When Si on Al's site near the interface of amorphous Al2O3 on amorphous InGa3Zn2O8 (1.9 Å into the amorphous Al2O3 from interface 2, at a site bonded to 4 O) is calculated with DFT (r2SCAN) (remark: one site in one model; shallow levels aren't counted), the lowest-formation-energy charge state across the whole amorphous InGa3Zn2O8 band gap is 1 e.